DFT results

According to r2SCAN, the 13 O atoms (those within 4 Å of the defect) at interstitial H (charge -1; as H on metal; nearest metals Zn at 1.6 Å, Zn at 1.8 Å, Ga at 3.0 Å, Zn at 3.4 Å and Zn at 3.4 Å) in a-InGaZnO4 (cooling rate 3 K/ps) (remark: not checked against measurements; a learned potential made the glass; usually not the lowest form at this charge; includes a lasting rearrangement of the glass; without the cell's charged background, about 0.2 eV higher per unit of positive charge) has a mean initial-state O 1s binding-energy shift (relative to the same atoms without the defect) of -0.06 eV.